tetragonal Fe2Ru2Ni (I4mm) by PET-OMat-S (machine-learned potential) -> formation energy from the elements 0.13 eV/atom
tetragonal ZnSiSb2 (P4/mmm) by SevenNet-0 (machine-learned potential) (remark: doubtful: it relaxed to a cell whose proportions differ from the given one's by over 8%) -> formation energy from the elements 0.33 eV/atom
tetragonal Sr2HfSnO6 (I4/m) by SCAN (remark: doubtful: it includes the strain energy of another functional's geometry) -> formation energy from the elements -3.16 eV/atom
monoclinic MgAu2SnSe4 (C2/m) by PBE -> formation energy from the elements -0.35 eV/atom
InAl3S6 (Cm) by r2SCAN -> formation energy from the elements -1.10 eV/atom
tetragonal CdSbInS4 (I-4) by PET-OMAD-S (machine-learned potential) -> formation energy from the elements -0.33 eV/atom
SbMnO3 (P63/mmc) by PBE (remark: doubtful: it includes the strain energy of another functional's geometry) -> formation energy from the elements -1.25 eV/atom
orthorhombic ordered MoS1.5Te0.5 (Imm2) by LDA (remark: doubtful: it includes the strain energy of another functional's geometry) -> formation energy from the elements -0.86 eV/atom